First-principles data

When the band of the bend of OH bonded to Si (mixed with the bend of CH bonded to two C and Ru; 2 modes per cell) at the reacting site after the step O-H* + Ru(EtCp)(dmpd) → O-Ru(EtCp)* + Hdmpd (dmpd = 2,4-dimethylpentadienyl) on SiO2(101) (α-cristobalite, 4.9 single silanols/nm²) (1.6 nm² cell) is calculated with r2SCAN+rVV10 (remark: not checked against measurements; the product may have lower forms), the infrared intensity per cell for polarization perpendicular to the surface is 34 km/mol.

When the band of the bend of SiH bonded to three Si (2 modes per cell) at the reacting site after the step SiH2* → SiH* + H* (bridging neighbouring atoms of two dimers in one row (Si and Ge)) on otherwise clean Si(001)-2×1 (2.4 nm² cell) is calculated with DFT-PBEsol (remark: not checked against measurements; the product may have lower forms; rough, from few k-points), the in-plane IR intensity per cell (x + y) is 360 km/mol.

When the band of the bend of OH bonded to Al (5 modes per cell) on hydroxylated α-Al2O3(1-102), with 4.1 terminal OH and 4.1 bridging OH per nm² (1.2 nm² cell) is calculated with DFT-PBEsol (remark: not checked against measurements), the infrared intensity per cell for polarization perpendicular to the surface is 77 km/mol.

We ran DFT-PBEsol on the band of the scissor of NH2 bonded to Si (one mode per cell) at the reacting site before the step N-H* + SiH2I2 → N-SiH2I* + HI on β-Si3N4(0001) with 6.0 NH2 and 6.0 NH per nm² (1.5 nm² cell) (remark: not checked against measurements; rough, from few k-points) and found that its in-plane IR intensity per cell (x + y) is 6.0 km/mol.

When the band of the bend of SiH bonded to two Cl and Si (the higher in wavenumber of 2 such; one mode per cell) at the reacting site after the step SiH2Cl2(g) → SiHCl2* + H* (at the two atoms of one dimer (bare Si and bare Si)) on clean Si0.25Ge0.75(001)-2×1 (2.5 nm² cell) is calculated with DFT-PBEsol (remark: not checked against measurements; the product may have lower forms; rough, from few k-points), the in-plane IR intensity per cell (x + y) is 52 km/mol.

When the band of the symmetric C-H stretch of CH3 bonded to N (2 modes per cell) at the reacting site after the step SiMe3(NMe2) → SiMe3* + NMe2* on bare AlN(10-10) (0.9 nm² cell) is calculated with r2SCAN+rVV10 (remark: not checked against measurements; the product may have lower forms), the infrared intensity per cell for polarization perpendicular to the surface is 13 km/mol.

We ran DFT-PBEsol on the band of the Ge-H stretch of GeH bonded to three Ge (4 modes per cell) on Ge(100)-(2×1) surface made up of H–Ge–Ge–SH dimers with all SH groups on one side of the row (1.3 nm² cell) (remark: not checked against measurements; rough, from few k-points) and found that its in-plane IR intensity per cell (x + y) is 180 km/mol.

When the band of the wag of NH2 bonded to two Hf (mixed with the twist of NH2 bonded to two Hf; 4 modes per cell) on aminated monoclinic HfO2(001), with 3.8 bridging NH2 and 3.8 bridging OH per nm² (1.1 nm² cell) is calculated with DFT-PBEsol (remark: not checked against measurements), the infrared intensity per cell for polarization perpendicular to the surface is 2.5 km/mol.

When the band of the rock of CH3 bonded to three Ru (mixed with the antisymmetric C-H stretch of CH3 bonded to three Ru; the higher in wavenumber of 2 such; one mode per cell) at the reacting site before the step Me* + H* → CH4 (earlier: CH4 dissociates at a bond to H) on uncovered (0001) face of ruthenium (1.0 nm² cell) is calculated with r2SCAN+rVV10 (remark: not checked against measurements), the infrared intensity per cell for polarization perpendicular to the surface is 0.0 km/mol.